* wurtzite GaN, complex formed by a Be dopant on a Ga site and a Be dopant on a Ga site, spin-1/2 center with charge -1, near-Cs symmetry: HSE06 integrated spin density summed over all Be sites 0.01 electrons, integrated spin density summed over all Ga sites 0.00 electrons, integrated spin density summed over all N sites 1.00 electrons
* β-Ga2O3, complex formed by a Be dopant on a Ga site and an In dopant on a Ga site, S = 1/2 center of charge 0 and roughly C1 symmetry, on one Ga site coordinated by 4 O at 1.84 Å on average and another by 6 O at 2.00 Å on average: HSE06 integrated spin density summed over all Be sites -0.01 electrons, integrated spin density summed over all Ga sites -0.01 electrons, integrated spin density summed over all In sites 0.00 electrons, integrated spin density summed over all O sites 1.02 electrons